At the DFT (LDA) level, Cu$_3$AgHg$_2$Sn$_2$S$_4$Se$_4$ [P1] (remark: doubtful: it includes the strain energy of another functional's geometry) shows an enthalpy of mixing ΔH$_{mix}$ from the P1 end members Cu$_2$HgSnS$_2$Se$_2$ and Ag$_2$HgSnS$_2$Se$_2$ of 2.337 meV atom⁻¹.